First-principles data

Crystal, Space group, Method, Lowest optical phonon at the zone centre (negative if imaginary) [cm⁻¹]
Ru4CuAl5, P-6m2, MACE-MPA-0 (machine-learned potential), 53.95